When Re on In's site in bixbyite In2O3 (Ia-3) (on the In site with 6 O neighbours at a mean 2.19 Å, net spin 0 μB at charge +4 and 1 μB at charge +3) is calculated with DFT (r2SCAN), the generalized coordinate change ΔQ, charge states +4/+3 is 1.54 amu^½ Å and the maximum atomic displacement between charge states +4 and +3 is 0.09 Å.

When N_O near the a-Al2O3/a-InGa3Zn2O8 interface (0.7 Å into the amorphous Al2O3 from interface 1, at a site bonded to 3 Al, Fermi level at the VBM of amorphous InGa3Zn2O8, against N2 molecules and O2 molecules) is calculated with HISS (remark: one site in one model; includes a wider rearrangement of the stack; its depth differs with its charge; not checked against measurements), the formation energy (q = +3) is -0.05 eV.

When I bound to the Ni vacancy in trinickel silicide (Pm-3m) (I next to 11 Ni and 1 Si, one Si atom moved from its own site to a site of Ni, including the vacancy's formation, I taken from HI with release of H2, removed Ni referred to the pure element) is calculated with RPBE on rescaled r²SCAN geometries (remark: not checked against measurements), the energy of solution ΔE_sol (ZPE not included) is 4.95 eV and the E_sol incl. r2SCAN ZPE is 4.97 eV.

We ran r²SCAN+rVV10 on the reaction Zn-O + H2 → Zn-H + H-O of one molecule with one Zn-O bond in amorphous ZnSnO3 (at one 1.99 Å bond picked as typical, with the attacked Zn bonded to 4 O, and the leaving O to 4 Zn at angles of 90°, 109° and 113° to the bond, with the molecule beside it, before it reacts) (remark: a learned potential made the glass) and found that its net Bader charge of the zinc atom under attack is 1.31 e, its q_Bader(leaving O) is -1.24 e, its Bader charge on the attacking H atom of the molecule is -0.11 e and its q_Bader(transferred H) is 0.09 e.

When a tetragonal P4mm PbZr0.5Ti0.5O3(001) ferroelectric capacitor with Au(001) electrodes under short-circuit boundary conditions (16 cation planes thick, ending in (Zr,Ti)O2 below and PbO above, ordered alloy, fcc Au strained to fit the film, abrupt single-domain model) is calculated with PBEsol with a finer k-mesh on r²SCAN+rVV10 geometries (remark: not checked against measurements), the up-polarity energy with respect to down polarity is -0.61 J/m2.

We ran LC-ωPBE-D3(BJ)/SMD//B3LYP-D4 on the splitting of the silicon–hydrogen bond of SiH(SiH3)2–H (a cluster mimicking silicon) by HF dissolved in water (1 further explicit water, etchant at 1 mol/L, direct path with no adduct) (remark: this method missed its lab check) and found that its G_rel of the reactant complex (RC) at 25 °C, with the infinitely separated reactants set to zero is 27.3 kJ/mol, its relative Gibbs free energy of the TS for Si–F formation, Si–H cleavage and H transfer at 25 °C (separated reactants = 0) is 153.9 kJ/mol and its Gibbs free energy change from the separated reactants to the product complex at 25 °C is -27.8 kJ/mol.

We ran TASK on the hydrogen–oxygen-vacancy complex in the vicinity of the Si(001)–SiO2 interface (0.5 Å into the amorphous SiO2 from interface 1) (remark: one site in one model; one charge is only metastable; the passivant doesn't stay bonded at the defect; its rebonding leaves an atom further out short of a bond; the same calculation in HSE06 missed its lab check) and found that its +3/+2 trap level above the silicon valence band edge is -0.38 eV, its +3/+1 trap level above the silicon valence band edge is -1.98 eV and its +2/+1 trap level above the silicon valence band edge is -3.58 eV.

When Rh migration by the interstitial mechanism in Ti (P63/mmc) is calculated with RPBE on r²SCAN geometries (remark: not checked against measurements), the solution energy at the highest saddle point, relative to bulk Rh is 0.89 eV.

When gaseous BMe2(acac) (name: (acetylacetonato)dimethylborane) is calculated with ωB97X-D3(BJ), the minimum center–ligand bond length r(B–C) is 1.595 Å, the longest center-to-ligand B–C distance is 1.606 Å, the r(B-O) (center to ligand) is 1.561 Å, the ∠C–B–C is 118 °, the ∠C–B–O is 108 ° and the ∠O–B–O is 105 °.

We ran hybrid DFT (HSE06) on a complex of a Nb-on-Hf substitution and an O self-interstitial in m-hafnium oxide (charge 0, spin 1/2, about C1 symmetry, nucleus: Hf with 8 O at 2.04 to 2.36 Å, 2.18 Å from the atom with the most spin) (remark: this charge is never the stable one; the isotropic part lacks core polarization) and found that its hafnium-177 hyperfine interaction tensor eigenvalue closest to zero is -19.8 MHz, its ¹⁷⁷Hf A-tensor eigenvalue of intermediate magnitude is -20.7 MHz and its largest-magnitude principal value of the ¹⁷⁷Hf hyperfine tensor is -22.3 MHz.

When an Ag interstitial in zinc-blende ZnS is calculated with r²SCAN with HSE06 band edges (remark: a lower state may be missing; less sure for a partly filled d or f shell; the host's gap may be too narrow), the (+/−) level relative to the valence band maximum is 3.12 eV and the (+/−) level's depth below the conduction band minimum is 0.26 eV.

We ran harmonic transition-state theory on rev-vdW-DF2 on Ir(hfac)(CO)2* → Ir(hfac)(CO)* + CO* on Ir(111) with 5.0 O atoms nm⁻² preadsorbed (1.61 nm² cell, hfac: hexafluoroacetylacetonate) (remark: this method missed its lab check on clean surfaces' barriers; may be too fast, as any rise to the separated fragments isn't counted) and found that its log10(kf/s⁻¹) at 200 °C is 8.0, its log10(kf/s⁻¹) at 300 °C is 8.9, its log10(kf/s⁻¹) at 400 °C is 9.5 and its common logarithm of the reaction probability per surface collision from the gas phase at 300 °C, layer blocking not included is 0.0.

We ran DFT (r2SCAN) on vanadium interstitial migration in iridium oxide (P42/mnm) and found that its QTAIM (Bader) net atomic charge of V at the saddle point is 1.77 e, its transition-state vanadium magnetic moment is 1.29 Bohr magnetons, its defect relaxation volume in the saddle-point configuration is 10.4 Å3, its minimum V-O distance at the transition state is 1.93 Å and its minimum V-Ir distance at the transition state is 2.43 Å.

When solid La(C11H21Si2)3 (C11H21Si2 has SMILES C[Si](C)(C)c1cc[c-]([Si](C)(C)C)c1) (molecular crystal, space group P21/c, 4 formula units per primitive cell, hypothetical packing copied from the Y analogue) is calculated with rev-vdW-DF2, the mass density is 1.222 g/cm3 and the unique-axis length is 13.724 Å.

We ran DFT (r2SCAN) on boron interstitial in amorphous Ru72B28 (relaxed from the largest voids, mean over sites) (remark: this method missed its lab check; a learned potential made the glass; single hops understate the barrier to diffusion) and found that its migration barrier of the lowest-energy single hop, relative to its starting site is 1.04 eV.

When Mo(C6H6) adsorbed on Mo(321) with an O precoverage of 16.2 nm⁻² (1.11 nm² cell) is calculated with rev-vdW-DF2 (remark: an adsorbed state may be short-lived), the net charge of the adsorbed species by Bader analysis is 1.62 e, the adsorption-induced work function change is -2.49 eV and the harmonic ν_max of the adsorbate is 3123 1/cm.